Compound & Space group & System & Functional & Result \\
\hline
Co$_3$NiSi$_8$ & Pm$\bar{3}$m, cubic & at a pressure of 16 GPa & AM05 & N(E) within ~0.4 eV of E$_F$ 0.269 states/eV per atom \\
TiNbN2 & P2/m & +1.6% biaxial strain in the (001) plane & DFT-LDA & N(E) within ~0.4 eV of E$_F$ 0.430 states/eV per atom; elastic strain energy 7.906 meV atom⁻¹; direction-averaged in-plane stress σ$_{ip}$ (positive for tension) 8.194 GPa \\
CrNb$_3$S$_6$ & P6$_3$22, hexagonal & +1.5% equibiaxial strain in (10$\bar{1}$0) & BLYP & N(E) within ~0.4 eV of E$_F$ 0.254 states/eV per atom; spin polarisation in the vicinity of the Fermi level 52.43 %; maximum local spin moment 2.763 μB \\
AuCu$_5$Sn$_6$ & P$\bar{3}$m1, trigonal & under uniaxial strain of -0.75% in the [0001] direction & optB86b-vdW & N(E) within ~0.4 eV of E$_F$ 0.329 states/eV per atom \\